Calculated properties

Calculations on orthorhombic FrPdS2 (Cmcm) with r²SCAN yield a lowest optical phonon at the zone centre (negative if imaginary) of 18.76 cm⁻¹.